Calculated properties

compound & symmetry & method & calculated excess of the optical onset over the energy gap [eV] & lowest photon energy with direct absorption coefficient α$_{dir}$ ≥ 10 μm⁻¹ [eV] & α$_{direct}$ at λ = 589 nm [per μm] & ideal solar cell efficiency η (thickness L = 0.5 μm, direct absorption) [%] \\
\hline
triclinic C$_{38}$H$_{34}$N$_6$O$_2$ & P$\bar{1}$ & r2SCAN+rVV10 shifted to the HSE06 gap & 0.00 & 0.91 & 0.76 & 14.5 \\
orthorhombic HgCdAsBr & Pmma & r2SCAN+rVV10 shifted to the HSE06 gap & 0.33 & 2.85 & 0.020 & 13.3 \\
monoclinic bismuth zinc oxide (Bi$_4$ZnO$_9$) & P2/c & r2SCAN shifted to the HSE06 gap & 0.01 & 2.64 & 0.00 & 14.1 \\
orthorhombic cesium tantalum sulfide (CsTaS$_3$) & Pnma & r2SCAN+rVV10 shifted to the HSE06 gap & 0.37 & 2.72 & 0.030 & 13.5 \\
tetragonal Sr$_2$EuAsCl$_3$ & P4/mmm & r2SCAN+rVV10 shifted to the HSE06 gap & 0.01 & 2.15 & 9.0 & 25.2 \\
Ba5Ti2As6 & Pbam & r2SCAN+rVV10 shifted to the HSE06 gap & 0.47 & 1.56 & 19 & 18.1 \\
Al2S3 & C2/m & r2SCAN shifted to the HSE06 gap & 1.07 & 4.59 & 0.00 & 1.1 \\
orthorhombic Ba$_3$Te$_2$S & Immm & r2SCAN+rVV10 shifted to the HSE06 gap & 0.38 & 2.95 & 0.00 & 7.8 \\